DFT results

We ran r²SCAN on the Sc$_{3}$Ti$_{3}$N$_{5}$ (102) surface (#14) and found that its electron work function is 2.85 eV.